{"compound": "Fe4CoNiPt2", "space_group": "Pmmm", "system": "1 + 1 superlattice", "method": "PBEsol", "mean atomic volume [Å3/atom]": 12}